{"formula": "Ga3RuDy", "sg": "Pm-3m, #221", "xc": "r2SCAN", "Ru–Ga nearest-neighbor distance [Å]": 2.65, "Dy–Ga nearest-neighbor distance [Å]": 2.94}
{"formula": "CoNi7", "sg": "P-6m2", "xc": "r2SCAN", "relative change in magnetic moment per unit volumetric strain, (dM/M)/(dV/V)": 0.51, "incompressibility K [GPa]": 221}
{"formula": "CoHoC2", "sg": "Amm2, #38", "xc": "r2SCAN", "real part of the dielectric constant at a wavelength of 633 nm": 5.0, "imaginary dielectric function ε_2(633 nm)": 13}
{"formula": "ZnRh2Sr", "sg": "R-3m, #166", "xc": "r2SCAN", "σ_abs/V for a small spherical nanoparticle in water at λ = 400–700 nm [μm²/μm³]": 16, "σ_abs/V for a small spherical nanoparticle in water at λ = 700–1350 nm [μm²/μm³]": 4.9}
{"formula": "Pd13B2", "sg": "P-1, #2", "xc": "r2SCAN", "remark": "metallic, and in good metals electrons carry most of the heat", "ratio of bulk modulus to shear modulus": 4.15, "speed of longitudinal sound waves [km s⁻¹]": 4.56, "transverse speed of sound [km s⁻¹]": 1.95, "average speed of sound [km s⁻¹]": 2.20, "Debye temperature T_D [K]": 271, "glass limit of κ_lat [W m-1 K-1]": 0.81}
{"formula": "RhSrSi", "sg": "P4/nmm, #129", "xc": "r2SCAN+rVV10", "average net Bader charge per Sr atom [e]": 1.21, "average net Bader charge per Rh atom [e]": -1.06, "average net Bader charge per Si atom [e]": -0.15}
{"formula": "Sn3In3Au4", "sg": "P3m1, #156", "xc": "r2SCAN", "incompressibility [GPa]": 77}
{"formula": "Ni3Sr2Ge2", "sg": "Pmma, #51", "xc": "r2SCAN", "average Bader volume per Sr atom [Å³]": 20.2, "average Bader volume per Ni atom [Å³]": 15.7, "average Bader volume per Ge atom [Å³]": 25.0}
{"formula": "C9H4Ag2N2O3", "sg": "C2/c, #15", "xc": "r2SCAN + spin-orbit coupling", "SOC-induced valence-band spin splitting [meV]": 0.00, "spin-splitting coefficient α_VB [eV Å]": 0.00, "spin-splitting energy ΔE (CB) [meV]": 0.00, "spin-splitting coefficient α_CB [eV Å]": 0.00}
{"formula": "Ni3Rh13", "sg": "Amm2", "xc": "r2SCAN", "average net Bader charge per Ni atom [e]": 0.24, "average net Bader charge per Rh atom [e]": -0.06}
{"formula": "Sr2MgPt3Sb4", "sg": "P-4m2", "xc": "r2SCAN", "intensity reflection coefficient at 450 nm [%]": 36, "intensity reflection coefficient at 550 nm [%]": 36, "intensity reflection coefficient at 633 nm [%]": 37, "intensity reflection coefficient at 650 nm [%]": 38}
{"formula": "TlGe2Se4", "sg": "Cm", "xc": "r2SCAN+rVV10", "occupation n_4p per Se atom": 4.4, "occupied Se 4p band center relative to the valence band maximum [eV]": -2.46}
{"formula": "Ti6NiN3", "sg": "P21/m, #11", "xc": "r2SCAN", "heat of formation [eV per atom]": -1.30}
{"formula": "CuNi5", "sg": "P4/mmm, #123", "xc": "r2SCAN", "average Bader volume per Ni atom [Å³]": 10.6, "average Bader volume per Cu atom [Å³]": 10.8}
{"formula": "ZnAu4Ca2Ge3", "sg": "P-4m2, #115", "xc": "r2SCAN", "color coordinate L*": 79, "CIELAB a*": -5, "CIE b*": 7, "CIELAB chroma": 8}
{"formula": "Al2RuNi", "sg": "P4/mmm, #123", "xc": "r2SCAN", "color coordinate L*": 73, "CIELAB a*": 5, "CIE b*": 5, "CIELAB chroma": 7}